DFT results

Within PBEsol, with HSE06's band energies, ilmenite-type CaSnO₃ (carriers: electrons) is found to have an acoustic-mode share of the resistance to electron transport, to the nearest 5 percent of 0.00 % and a HSE06 electron DOS effective mass of 0.39 m_e.
Within PBEsol, with HSE06's band energies, 2H-SiC in No. 186 (carriers: both) is found to have an acoustic-mode share of the resistance to electron transport, to the nearest 5 percent of 20 %, a HSE06 electron DOS effective mass of 0.56 m_e, a μh (best axis, full matrix elements) of 150 cm²/Vs, a basal-plane hole mobility (tetragonal, trigonal or hexagonal crystal) of 150 cm²/Vs, a hole mobility parallel to the c axis of a uniaxial crystal of 120 cm²/Vs and a hole weighted mobility μw (mobility × DOS mass^(3/2)) of 300 cm²/Vs.
Within PBEsol, with HSE06's band energies, LiAsO3 in R3c (carriers: electrons) is found to have an acoustic-mode share of the resistance to electron transport, to the nearest 5 percent of 10 % and a HSE06 electron DOS effective mass of 0.62 m_e.
BiSbS₃ in No. 62 was studied in PBEsol, with HSE06's band energies, where its acoustic-mode share of the resistance to electron transport, to the nearest 5 percent equals 5 %, its electron transport lifetime τtr equals 20 fs, its electron mobility μe along the most favorable axis, from full electron–phonon matrix elements equals 89 cm²/Vs, its magnitude of the Seebeck coefficient at an electron concentration of 10¹⁸ cm⁻³ in that model equals 380 μV K⁻¹, its HSE06 electron DOS effective mass equals 0.51 m_e and its electron weighted mobility μw (mobility × DOS mass^(3/2)) equals 25 cm²/Vs.
CuCdZnAlTe₄ in No. 82 was studied in PBEsol, with HSE06's band energies, where its acoustic-mode share of the resistance to electron transport, to the nearest 5 percent equals 5 %, its electron transport lifetime τtr equals 110 fs, its electron mobility μe along the most favorable axis, from full electron–phonon matrix elements equals 1400 cm²/Vs, its magnitude of the Seebeck coefficient at an electron concentration of 10¹⁸ cm⁻³ in that model equals 210 μV K⁻¹, its HSE06 electron DOS effective mass equals 0.13 m_e and its electron mobility perpendicular to the c axis in a tetragonal, trigonal or hexagonal crystal equals 1400 cm²/Vs.
Be₂Si₂C₃ in No. 119 (carriers: electrons) was studied in PBEsol, with HSE06's band energies, where its acoustic-mode share of the resistance to electron transport, to the nearest 5 percent equals 15 % and its HSE06 electron DOS effective mass equals 0.52 m_e.